Simulation summary

A self-trapped electron polaron in TiSi2O6 (space group C2/c, monoclinic) was studied in DFT-r2SCAN, where its polaron self-trapping energy equals 0.75 eV, its level depth from the CBM (E_CBM − E) equals 1.69 eV, its structural distortion energy ΔE_dist equals 0.94 eV and its barrier height for site-to-site hopping equals 0.14 eV.
Within DFT-r2SCAN, a self-trapped electron polaron in RhSbSe (space group P2_13, cubic) (remark: no self-trapped carrier was found) is found to have a polaron self-trapping energy of 0.00 eV.
Within DFT-r2SCAN, a self-trapped hole polaron in α-Ga4GeO8 (space group C2/m, monoclinic) is found to have a polaron self-trapping energy of 0.68 eV, a height of the level above the top of the valence band of 1.83 eV, a structural distortion energy ΔE_dist of 1.15 eV and a barrier height for site-to-site hopping of 0.12 eV.
Within r2SCAN+rVV10, a self-trapped electron polaron in Cd2Mg2TeSe3 (space group C2, monoclinic) (remark: no self-trapped carrier was found) is found to have a polaron self-trapping energy of 0.00 eV.
A self-trapped hole polaron in stannite CZTS was studied in DFT-r2SCAN (remark: no self-trapped carrier was found), where its polaron self-trapping energy equals 0.00 eV.
Within DFT-r2SCAN, a self-trapped hole polaron in double perovskite TaInSr2O6 is found to have a polaron self-trapping energy of 0.59 eV, a height of the level above the top of the valence band of 1.72 eV and a structural distortion energy ΔE_dist of 1.13 eV.
Within r2SCAN+rVV10, a self-trapped hole polaron in BiSb7Te12 (space group C2/m, monoclinic) (remark: no self-trapped carrier was found) is found to have a polaron self-trapping energy of 0.00 eV.
A self-trapped hole polaron in iron trialuminide (FeAl3) (space group P4_2/mnm, tetragonal) was studied in DFT-r2SCAN (remark: no self-trapped carrier was found), where its polaron self-trapping energy equals 0.00 eV.
Within r2SCAN+rVV10, a self-trapped electron polaron in 1T-SnSeS (remark: no self-trapped carrier was found) is found to have a polaron self-trapping energy of 0.00 eV.
Within DFT-r2SCAN, a self-trapped electron polaron in W2Ba3O9 (space group R-3c, rhombohedral) is found to have a polaron self-trapping energy of 0.74 eV, a level depth from the CBM (E_CBM − E) of 1.97 eV and a structural distortion energy ΔE_dist of 1.23 eV.
Within DFT-r2SCAN, a self-trapped hole polaron in MoZnSr2O6 (space group I4/m, tetragonal) is found to have a polaron self-trapping energy of 0.40 eV, a height of the level above the top of the valence band of 1.60 eV and a structural distortion energy ΔE_dist of 1.20 eV.
Within DFT-r2SCAN, a self-trapped hole in Bi2Si3O9 (space group P63/m) is found to have a polaron self-trapping energy of 0.31 eV, a height of the level above the top of the valence band of 1.60 eV, a structural distortion energy ΔE_dist of 1.29 eV and a barrier height for site-to-site hopping of 0.30 eV.
Within r2SCAN+rVV10, a self-trapped hole polaron in CuAu-ordered AlInAs2 (remark: no self-trapped carrier was found) is found to have a polaron self-trapping energy of 0.00 eV.
Within DFT-r2SCAN, a self-trapped hole polaron in Hf4Ca3SrO12 (space group Pm, monoclinic) is found to have a polaron self-trapping energy of 0.72 eV, a height of the level above the top of the valence band of 1.92 eV, a structural distortion energy ΔE_dist of 1.20 eV and a barrier height for site-to-site hopping of 0.41 eV.
A self-trapped electron polaron in tricalcium tungstate (Ca3WO6) (space group P2_1/c, monoclinic) was studied in DFT-r2SCAN, where its polaron self-trapping energy equals 0.46 eV, its level depth from the CBM (E_CBM − E) equals 1.42 eV, its structural distortion energy ΔE_dist equals 0.96 eV and its barrier height for site-to-site hopping equals 0.22 eV.
Within r2SCAN+rVV10, a self-trapped hole polaron in wurtzite cadmium selenide (space group P6_3mc, hexagonal) (remark: no self-trapped carrier was found) is found to have a polaron self-trapping energy of 0.00 eV.
A self-trapped hole in Mg6ZrO8 (space group Fm-3m) was studied in DFT-r2SCAN (remark: The perfect crystal gains by a distortion that a defect or a carrier set off in another calculation, so it is probably unstable at 0 K, and these numbers are for the undistorted form), where its polaron self-trapping energy equals 0.58 eV, its height of the level above the top of the valence band equals 1.38 eV and its structural distortion energy ΔE_dist equals 0.80 eV.
A self-trapped hole polaron in sodium triselenide (Na2Se3) (space group Pnma, orthorhombic) was studied in DFT-r2SCAN (remark: no self-trapped carrier was found), where its polaron self-trapping energy equals 0.00 eV.
A self-trapped electron polaron in C10H10Na2O8S2 (space group P2_1/c, monoclinic) was studied in r2SCAN+rVV10 (remark: the carrier may be free), where its polaron self-trapping energy equals 0.31 eV, its level depth from the CBM (E_CBM − E) equals 0.74 eV and its structural distortion energy ΔE_dist equals 0.43 eV.
A self-trapped electron polaron in monoclinic zirconium dioxide (space group P2_1/c, monoclinic) was studied in DFT-r2SCAN, where its polaron self-trapping energy equals 0.09 eV, its level depth from the CBM (E_CBM − E) equals 0.66 eV and its structural distortion energy ΔE_dist equals 0.57 eV.
Within DFT-r2SCAN, a self-trapped electron polaron in PtZnF6 (space group R-3, rhombohedral) is found to have a polaron self-trapping energy of 1.02 eV, a level depth from the CBM (E_CBM − E) of 2.30 eV, a structural distortion energy ΔE_dist of 1.28 eV and a barrier height for site-to-site hopping of 0.50 eV.
A self-trapped electron polaron in Ga2TeS2 (space group I4_1md, tetragonal) was studied in r2SCAN+rVV10, where its polaron self-trapping energy equals 0.01 eV, its level depth from the CBM (E_CBM − E) equals 0.82 eV, its structural distortion energy ΔE_dist equals 0.81 eV and its barrier height for site-to-site hopping equals 0.01 eV.
Within DFT-r2SCAN, a self-trapped electron polaron in HgMgSi2P4 (space group I-4, tetragonal) (remark: no self-trapped carrier was found) is found to have a polaron self-trapping energy of 0.00 eV.
Within DFT-r2SCAN, a self-trapped electron in BaV2TeO8 (space group P21/c) is found to have a polaron self-trapping energy of 1.21 eV, a level depth from the CBM (E_CBM − E) of 2.27 eV, a structural distortion energy ΔE_dist of 1.06 eV and a barrier height for site-to-site hopping of 0.38 eV.
A self-trapped hole polaron in lanthanum disilicate (La2Si2O7) (space group C2/m, monoclinic) was studied in DFT-r2SCAN, where its polaron self-trapping energy equals 0.86 eV, its height of the level above the top of the valence band equals 2.24 eV, its structural distortion energy ΔE_dist equals 1.38 eV and its barrier height for site-to-site hopping equals 0.44 eV.
A self-trapped hole polaron in C9H21P (space group P-1, triclinic) was studied in r2SCAN+rVV10, where its polaron self-trapping energy equals 0.42 eV, its height of the level above the top of the valence band equals 1.07 eV and its structural distortion energy ΔE_dist equals 0.65 eV.
Within DFT-r2SCAN, a self-trapped hole polaron in Ca3Ge4 (space group P6_3/m, hexagonal) (remark: no self-trapped carrier was found) is found to have a polaron self-trapping energy of 0.00 eV.
A self-trapped hole polaron in monoclinic silver carbonate was studied in DFT-r2SCAN (remark: no self-trapped carrier was found), where its polaron self-trapping energy equals 0.00 eV.
A self-trapped electron polaron in Zn3HgSe4 (space group Pmn2_1, orthorhombic) was studied in r2SCAN+rVV10 (remark: no self-trapped carrier was found), where its polaron self-trapping energy equals 0.00 eV.
A self-trapped hole in GaAl7N8 (space group Cm) was studied in DFT-r2SCAN (remark: no self-trapped carrier was found), where its polaron self-trapping energy equals 0.00 eV.
Within DFT-r2SCAN, a self-trapped electron in Na3SbO3 (space group I-43m) (remark: the carrier may be free) is found to have a polaron self-trapping energy of 0.51 eV, a level depth from the CBM (E_CBM − E) of 1.26 eV and a structural distortion energy ΔE_dist of 0.75 eV.
A self-trapped electron polaron in Nd10S19 (space group P4_2/n, tetragonal) was studied in DFT-r2SCAN (remark: no self-trapped carrier was found), where its polaron self-trapping energy equals 0.00 eV.